compound & symmetry & case & functional & calculated electronic band gap [eV] & experiment \\
\hline
Ga4AlN4As & R3m & - & GGA-PBEsol & 0.00 & - \\
4H-SiC & - & - & evGW0@r2SCAN & 3.31 & band gap 3.2 eV (4H, 300 K) \\
CsMgP & P4/nmm, tetragonal & - & SCAN+rVV10 & 1.55 & - \\
ordered Cd0.5Zn0.5Se0.5Te0.5 & R3m, rhombohedral & +1.6% (10-10) biaxial strain, out-of-plane dimension fixed & DD-RSH-CAM & 1.55 & - \\